formula; case; theory; remark; ΔEB(In 1s, initial state) with respect to the pristine-film In average [eV]; change in the atom's initial-state In 1s binding energy on introducing the defect [eV]
In-Ga-Zn oxide (amorphous, 3:2:1 metal atomic ratio); "In atom (bonded to 6 O; to 5 O without the defect; 3.84 Å from the defect) at an O vacancy holding one H (charge +1; as H on metal; the missing O was bonded to 1 In and 2 Ga; nearest metals Ga at 1.7 Å, Ga at 2.1 Å, In at 2.5 Å, Ga at 3.0 Å and Zn at 3.6 Å)"; r²SCAN; "not checked against measurements; a learned potential made the glass; without the cell's charged background, about 0.2 eV higher per unit of positive charge; with the core hole its sign may differ"; 0.56; -0.03
In-Ga-Zn oxide (amorphous, 2:1:3 metal atomic ratio); "In atom (bonded to 6 O; 3.88 Å from the defect) at an O vacancy holding two H (charge +2; as one H on metal and a hydroxyl; the missing O was bonded to 2 In and 2 Zn; nearest metals In at 2.1 Å, In at 2.2 Å, Zn at 2.6 Å, Zn at 3.1 Å and Zn at 3.2 Å)"; r²SCAN; "not checked against measurements; a learned potential made the glass; without the cell's charged background, about 0.2 eV higher per unit of positive charge; with the core hole its sign may differ"; 0.35; 0.18